Simulation summary

Compound & Method & Remark & Result \\
\hline
MgGeN2(100)/AgTaF6(102) & r2SCAN+rVV10 with HSE06 band edges & - & valence band step from AgTaF6 to MgGeN2 0.358 eV; conduction band step from AgTaF6 to MgGeN2 -0.675 eV \\
MgF2(110)/NiF2(110) & r2SCAN+rVV10 with HSE06 band edges & - & valence band step from NiF2 to MgF2 -2.07 eV; conduction band step from NiF2 to MgF2 1.57 eV \\
SrHfO3(010)/LaOS(201) & r2SCAN+rVV10 with HSE06 band edges & - & valence band step from LaOS to SrHfO3 -2.70 eV; conduction band step from LaOS to SrHfO3 0.524 eV \\
CdTe(100)/CaO(100) & r2SCAN+rVV10 with HSE06 band edges & - & valence band step from CaO to CdTe 1.49 eV; conduction band step from CaO to CdTe -2.54 eV \\
GdTaO4(010)/CaMg2N2(0001) & r2SCAN+rVV10 with HSE06 band edges & 4f levels left out & valence band step from CaMg2N2 to GdTaO4 -4.01 eV; conduction band step from CaMg2N2 to GdTaO4 -1.71 eV \\
ZrSiO4(100)/Ca2SnO4(010) & r2SCAN+rVV10 with HSE06 band edges & - & valence band step from Ca2SnO4 to ZrSiO4 -0.484 eV; conduction band step from Ca2SnO4 to ZrSiO4 1.53 eV \\
trigonal Si3N4(10-10)/CdTe(110) & r2SCAN+rVV10 with HSE06 band edges & - & valence band step from CdTe to Si3N4 -1.50 eV; conduction band step from CdTe to Si3N4 3.35 eV \\
ZnGeP2(110)/InTaO4(110) & r2SCAN+rVV10 with HSE06 band edges & - & valence band step from InTaO4 to ZnGeP2 2.75 eV; conduction band step from InTaO4 to ZnGeP2 -0.738 eV \\
LiBr(100)/ThOS(001) & r2SCAN+rVV10 with HSE06 band edges & - & valence band step from ThOS to LiBr -1.09 eV; conduction band step from ThOS to LiBr 3.20 eV \\
hexagonal BN(0001)/ErNiSb(110) & r2SCAN+rVV10 with HSE06 band edges & 4f levels left out & valence band step from ErNiSb to BN -3.66 eV; conduction band step from ErNiSb to BN 1.46 eV \\
MoSe2(0001)/Bi2Te2S(0001) & r2SCAN+rVV10 with HSE06 band edges & - & valence band step from Bi2Te2S to MoSe2 0.0955 eV; conduction band step from Bi2Te2S to MoSe2 1.26 eV \\
Pm-3m SrTiO3(100) on Pnma CaZrO3(010) & r2SCAN+rVV10 with HSE06 band edges & - & valence band step from CaZrO3 to SrTiO3 0.520 eV; conduction band step from CaZrO3 to SrTiO3 -1.78 eV \\